Simulation summary

- (101)-oriented alpha-cristobalite SiO2 with a silanol number of 4.9 OH/nm2 (all single silanols), reaction Ga-O-H* + InMe3 → Ga-O-InMe2* + CH4 (next cycle's ligand exchange; following O-H* + GaMe3 → O-GaMe2* + CH4 and then O-GaMe2* + H2O → O-GaMe(OH)* + CH4 and then O-GaMe(OH)* + H2O → O-Ga(OH)2* + CH4; the grafted Ga is bonded to one O and one OH of the surface), 1.63 nm² cell: transition-state theory on r2SCAN+rVV10 (remark: this method missed its lab check on barriers; the reference surface relaxed to a lower form; the starting fragment isn't quite the equation's) log10 of the rate constant of crossing the barrier in s⁻¹ (from the adsorbed state, 100 °C) 9.0, log10 of the rate constant of crossing the barrier in s⁻¹ (from the adsorbed state, 200 °C) 9.8, log10 of the rate constant of crossing the barrier in s⁻¹ (from the adsorbed state, 300 °C) 10.4, log10 of the rate constant of crossing the barrier in s⁻¹ (from the adsorbed state, 400 °C) 10.7